Calculated properties

According to GFN1-xTB (tight binding), 2H-silicon carbide (shear strain of +1.5% between the [1-100] and [0001] directions) has an E(ε) − E(0) of 0.852 meV atom⁻¹ and a shear stress τ of 1.606 GPa.
According to r²SCAN, LiAg2Al3O6 [C2/m] (remark: without LO-TO splitting) has a highest-frequency Γ mode without LO–TO splitting of 735 cm⁻¹.
At the GGA-PBEsol level, Ga5AlP4Bi2 [Pmm2] (lattice fixed to that of Ga5AlP4Sb2) shows an average DOS within approximately ±0.4 eV of the Fermi level of 0.066 states/eV per atom.
According to GGA-PBEsol, NbWPd2 [Pmmm] has a calculated energy band gap of 0.00 eV.